Computed values

At the RPBE//rev-vdW-DF2 level, the elementary step (CH$_{3}$)$_{3}$CNH$_{2}$* → CH$_{3}$C(CH$_{2}$)(CH$_{3}$)NH$_{2}$* + H* on O-covered Mo(110) with 10.7 preadsorbed O atoms per nm² (1.12 nm² surface supercell) (remark: the layer has a lower arrangement that the search missed; the layer rearranges into a higher form than its reference, and a lower one may exist) shows a barrier height from the adsorbed reactant to the transition state of 1.25 eV and a ΔE$_{TS}$ relative to the clean surface (gas-phase reference for both) of 0.51 eV. At the RPBE//rev-vdW-DF2 level, the bond-breaking step RuOF4* → RuF4* + O* on hydrogen-precovered ruthenium (0001), 11.8 H nm⁻² (simulation cell of 1.02 nm² in the surface plane) shows a barrier height from the adsorbed reactant to the transition state of 0.22 eV, a transition-state energy relative to the gas-phase reactant of -1.05 eV and a ΔE$_{TS}$ relative to the clean surface (gas-phase reference for both) of 1.89 eV. At the optB88-vdW//rev-vdW-DF2 level, the surface reaction CHCCCHCHC_ads → CCHCHC_ads + CHC_ads on Rh(211) with an O precoverage of 5.6 × 10¹⁴ atoms/cm² (1.07 nm² surface supercell) (remark: the same calculation in rev-vdW-DF2 missed its lab check on clean surfaces' barriers; the layer rearranges into a higher form than its reference, and a lower one may exist; the search may have missed a lower arrangement of the layer) shows a barrier height from the adsorbed reactant to the transition state of 1.10 eV, a reverse reaction barrier with respect to separately adsorbed products of 1.53 eV and a ΔE$_{TS}$ relative to the clean surface (gas-phase reference for both) of 1.13 eV.